## As_2O≡Ga• near Al2O3 on cation-terminated In0.5Ga0.5As(001), 0.4 Å into the In0.5Ga0.5As from interface 1, the upper cation-terminated (001) face of In0.5Ga0.5As against Al2O3
r²SCAN results
remark: one site in one model; shallow levels aren't counted
q (E_VBM ≤ EF ≤ E_CBM, In0.5Ga0.5As): 1 e